Task: estimate the rigid-ion Morse (force field) result for Zr₃GeO₈ (C2/m, #12).
Answer: GH 123.2 GPa, modulus of elasticity (Hill average) 319.6 GPa, polycrystalline Poisson's ratio ν (Hill average) 0.297, polycrystalline longitudinal sound velocity 8.798 km/s, S-wave velocity of the polycrystalline material 4.727 km/s and Debye temperature derived from elastic moduli 688.2 K

Q: What does r2SCAN+D3(BJ) give for BiSb3STe5 (Pm) (+1.2% uniaxial strain along [001])?
A: The lattice parameter a is 7.336 Å, the b-axis lattice constant is 4.226 Å, the lattice parameter c is 10.68 Å, the mass density is 6.399 g/cc, the nearest-neighbor distance averaged over all atoms is 2.920 Å and the shortest Bi–neighbor distance in the first coordination shell is 2.946 Å.